Calculated properties

When Mg11InSe4S8 [P1] is calculated with r2SCANh, the bandgap calculated with spin–orbit coupling (SOC) is 1.55 eV and the ΔE vs. competing phases is 77 meV/atom.
When HfNbO₄ [P2₁, monoclinic] is calculated with SCAN, the mass per unit volume is 8.30 g/cm³ and the density of states at the Fermi level is 0.02 per eV per atom.